DFT results

At the r2SCAN+rVV10 level, a 2D form of Se2 Zr1 shows an electron affinity of 5.14 eV.
At the r2SCAN level, a 2D form of Mo2 S1 Se3 (remark: doubtful) shows an electron affinity of 3.97 eV.
According to PBE, a 2D form of Mo1 S4 W1 (uniaxial strain εyy = -2%, y in-plane and ⊥ shortest lattice vector) has an electron affinity of 4.07 eV.
At the PBEsol level, a 2D form of Bi2 Sb2 Se1 Te5 (remark: doubtful) shows an electron affinity of 4.56 eV.